Simulation summary

r2SCAN run on Sc4GeAsS2 (space group P2/m) finished: occupation n_4s per As atom = 1.6, band center ε_4s − EF of occupied As states = -11.49 eV, occupation n_4p per As atom = 4.1, band center ε_4p − EF of occupied As states = -3.27 eV, occupation n_3p per S atom = 4.8, band center ε_3p − EF of occupied S states = -5.13 eV